Computed values

r²SCAN gives orthorhombic AlGe (No. 44) a shortest Al–Ge distance of 2.49 Å.